Computed values

formula & case & method & remark & change in adsorption energy relative to the clean surface (positive = weaker binding) [eV] \\
\hline
TaCl5 adsorbed on Si-terminated TaSi2(10-12) precovered with 6.5 I per nm² & 1.53 nm² cell & r2SCAN+rVV10//rev-vdW-DF2 & the same calculation in rev-vdW-DF2 missed its lab check on clean surfaces; the surface itself rearranges; an adsorbed state may be short-lived; the search may have missed a lower arrangement of the layer; the clean surface was searched harder than the layer; it binds differently on the clean surface & 1.27 \\
adsorbed SiH$_3$SiH$_2$ on Si-terminated CoSi$_2$(111) carrying 5.4 pre-adsorbed Co per nm² & simulation cell of 1.12 nm² in the surface plane & r2SCAN+rVV10//rev-vdW-DF2 & the same calculation in rev-vdW-DF2 missed its lab check on clean surfaces; may include the slab's own magnetism; a bond is so stretched that an adsorbate may be little more than its pieces & -1.40 \\
SiH(CH$_3$)$_3$ coadsorbed with acac on Ru(0001) (acac preadsorbed at 2.5 nm⁻²) & 1.59 nm² cell, acac: acetylacetonate & RPBE//rev-vdW-DF2 & the same calculation in rev-vdW-DF2 missed its lab check on clean surfaces; it may split as it lands; the clean surface's cell may differ in width & -0.28 \\
Mo(CH2CHCH2)Cp(CO)2 adsorbed on Mo(110) precovered with 4.6 O per nm² & simulation cell of 1.75 nm² in the surface plane & rev-vdW-DF2 & this method missed its lab check on clean surfaces; it may split as it lands & 0.40 \\
Sc(Me-amd)Cp2 adsorbed on Al/Sc-terminated Al3Sc(111) precovered with 3.4 C2H5 per nm² & 2.03 nm² cell, Me-amd: N,N'-dimethylacetamidinate & r2SCAN+rVV10//rev-vdW-DF2 & the same calculation in rev-vdW-DF2 missed its lab check on clean surfaces; it binds differently on the clean surface & 0.45 \\
C$_2$H$_5$ on Rh(111) with 1.3 hfac nm⁻² preadsorbed & 1.57 nm² cell, hfac: hexafluoroacetylacetonate & r2SCAN+rVV10//rev-vdW-DF2 & the same calculation in rev-vdW-DF2 missed its lab check on clean surfaces; the slab's lower magnetic state isn't used; the clean surface's cell may differ in width & -0.18 \\
NiCl$_2$ adsorbate on the NiSi(111) slab with mixed Ni–Si termination and a pre-existing Cl adlayer of 6.9 atoms/nm² & simulation cell of 1.16 nm² in the surface plane & optB88-vdW//rev-vdW-DF2 & the same calculation in rev-vdW-DF2 missed its lab check on clean surfaces; the layer rearranges into a higher form than its reference, and a lower one may exist; it may split as it lands & 1.65 \\
Al(CH3)2 adsorbed on Al-terminated θ-CuAl2(001) precovered with 2.2 hfac per nm² & 1.83 nm² cell, hfac: hexafluoroacetylacetonate & optB88-vdW//rev-vdW-DF2 & the same calculation in rev-vdW-DF2 missed its lab check on clean surfaces; the layer rearranges into a lower form than its reference; the layer has a lower arrangement that the search missed; the search may have missed a lower arrangement of the layer; the clean surface's cell may differ in width & -0.14 \\
adsorbed SiHCl$_3$ on Si-terminated NbSi$_2$(10$\bar{1}$2) carrying 11.7 pre-adsorbed F per nm² & simulation cell of 1.53 nm² in the surface plane & r2SCAN+rVV10//rev-vdW-DF2 & the same calculation in rev-vdW-DF2 missed its lab check on clean surfaces; the surface itself rearranges; the layer rearranges into a lower form than its reference; an adsorbed state may be short-lived; may include a further rebuilding of the surface & 0.00 \\
SiH$_2$I/CO-covered δ-Ni$_2$Si(100) (b < a < c, Ni-terminated, 5.7 CO/nm²) & simulation cell of 1.05 nm² in the surface plane & r2SCAN+rVV10//rev-vdW-DF2 & the same calculation in rev-vdW-DF2 missed its lab check on clean surfaces; the layer rearranges into a higher form than its reference, and a lower one may exist; a pose with a barely broken bond is lower; an adsorbed state may be short-lived & 0.89 \\
OH on Ir(211) with 1.6 hfac nm⁻² preadsorbed & 1.82 nm² cell, hfac: hexafluoroacetylacetonate & rev-vdW-DF2 & this method missed its lab check on clean surfaces; the clean surface's cell may differ in width & 0.03 \\
CH$_3$C(CH$_2$)CH$_3$ adsorbed on silicon-terminated Mo$_3$Si(110) after deposition of 14.8 at./nm² of silicon & simulation cell of 1.35 nm² in the surface plane & RPBE//rev-vdW-DF2 & the same calculation in rev-vdW-DF2 missed its lab check on clean surfaces; the surface itself rearranges; the layer rearranges into a higher form than its reference, and a lower one may exist; an adsorbed state may be short-lived; the layer has a lower arrangement that the search missed; it binds differently on the clean surface & -0.71 \\
TaI5 adsorbed on Al-terminated Al3Ta(110) precovered with 5.0 C2H5 per nm² & 1.4 nm² cell & rev-vdW-DF2 & this method missed its lab check on clean surfaces; an adsorbed state may be short-lived; it binds differently on the clean surface & 2.04 \\
adsorbed Ni(CO)$_3$ on Si-terminated NiSi$_2$(111) carrying 15.6 pre-adsorbed Ni per nm² & simulation cell of 1.15 nm² in the surface plane & rev-vdW-DF2 & this method missed its lab check on clean surfaces; it binds differently on the clean surface & -1.97 \\
SiHI$_2$ on Me-amd-precovered Co/Si-terminated CoSi(100) (3.2 Me-amd/nm²) & 1.56 nm² cell, Me-amd: N,N'-dimethylacetamidinate & RPBE//rev-vdW-DF2 & the same calculation in rev-vdW-DF2 missed its lab check on clean surfaces; the layer has a lower arrangement that the search missed; the clean surface's cell may differ in width & 2.23 \\
adsorbed TiF$_4$ on Al-terminated Al$_3$Ti(110) carrying 15.0 pre-adsorbed F per nm² & simulation cell of 1.4 nm² in the surface plane & r2SCAN+rVV10//rev-vdW-DF2 & the same calculation in rev-vdW-DF2 missed its lab check on clean surfaces; the surface itself rearranges; an adsorbed state may be short-lived; the layer has a lower arrangement that the search missed; may include a further rebuilding of the surface; it binds differently on the clean surface & 2.21 \\